Computed values

## bare W(110) versus amorphous Si₃N₄ with surface densities of 4.3 nm⁻² NH₂ and 4.3 nm⁻² NH, initial uptake of dicarbonyl(methylcyclopentadienyl)(nitrosyl)molybdenum after the inhibitor bis(dimethylamino)dimethylsilane (100 Pa; a layer with a one-molecule gap in each cell wherever it stays), precursor supplied at 10 Pa
transition-state theory on r2SCAN+rVV10 (no better than guessing on published processes) results
remark: this method missed its lab check on sticking probabilities; first steps on ideal surfaces, not a film's selectivity; one patch of a glass that a learned potential made; the slab has a lower form; this approach missed its lab check on selectivity; uptake on W(110) may be too high
log10 of the uptake rate on W(110) over that on Si3N4 (150 °C): 11.4
log10 of the uptake rate on W(110) over that on Si3N4 (250 °C): 10.3
log10 of the uptake rate on W(110) over that on Si3N4 (350 °C): 9.5